Simulation summary

r²SCAN gives Cu<sub>3</sub>Pd<sub>12</sub>Co [P4/mmm] a cell volume per atom of 14.2 Å3/atom. r²SCAN+U predicts that V7Sb3O24 [P1] has a cell volume per atom of 15.7 Å3/atom. r²SCAN gives Ga<sub>2</sub>TeS<sub>2</sub> [Cc] a cell volume per atom of 25.1 Å3/atom. r²SCAN predicts that MgRh2Ga3 [Cmmm] has a cell volume per atom of 17.5 Å3/atom. r²SCAN predicts that Ba<sub>2</sub>CO<sub>3</sub>F<sub>2</sub> [Pbcn] has a cell volume per atom of 16.1 Å3/atom. r²SCAN gives Gd2Pd6Si [R-3m] a cell volume per atom of 17.7 Å3/atom. r²SCAN+rVV10 gives C11H13CuNO6 [P21] a cell volume per atom of 9.2 Å3/atom. r²SCAN predicts that PuTlTeO<sub>6</sub> [C2/m] has a cell volume per atom of 17.0 Å3/atom.